First-principles data

Q: What does SCAN give for tetragonal Al2 Zn1 Zr1 (P4/mmm) (remark: doubtful: it includes the strain energy of another functional's geometry)?
A: The E<sub>f</sub> is -0.54 eV atom⁻¹.